Zr10CrW [P-1], -0.8% isotropic strain within the (001) plane by HISS => calculated energy band gap 0.00 eV
Bi4P2Se3 [P-3m1] by rev-vdW-DF2 (remark: doubtful: the gap is so narrow that the bands may be crossed or inverted) => calculated Eg (direct) 0.118 eV
AlNb4Mo5 [P4/mmm] by r2SCAN => electronic DOS in a window of about ±0.2 eV centered on the Fermi energy 0.757 states/eV per atom
In2BP2As [I-4m2] by PET-OMat-S (machine-learned potential) => lowest Γ-point phonon frequency excluding acoustic modes (imaginary reported as negative) 32.75 cm⁻¹
LiAlSe2 [I-42d] by r2SCAN => CBM effective mass 0.40 m_0
MgCdHg2Se4 [P3m1], -3% isotropic strain within the (0001) plane by SOGGA => energy relative to the unstrained structure 12.79 meV per atom, avg. in-plane stress (+ = tension) -2.421 GPa
TiVS2 [P-3m1] by SCAN => electronic DOS in a window of about ±0.4 eV centered on the Fermi energy 0.699 states/eV per atom
CaFeF5 [Immm] by r2SCAN => ΔHf -3.28 eV/atom
WV2C [Cmcm] by r2SCAN => ΔHf -0.29 eV/atom
MgAl2O4 spinel, +1.5% uniaxial deformation along [111] by DSH => calculated Eg (direct) 8.875 eV, median optical transition energy E_med 16.75 eV
Zr3TiO8 [P-43m], -2.4% isotropic strain within the (001) plane by HSE06 => average volume per atom 10.5 Å³ per atom
Sn5Mg2Se3Te4 [Imm2] by PBEsol => ΔHf -0.49 eV/atom